Compound, Space group, Method, Remark, Formation energy per atom [eV/atom]
tetragonal Sc5ZrIn4, P4/mmm, MS1, doubtful: it includes the strain energy of another functional's geometry, -0.44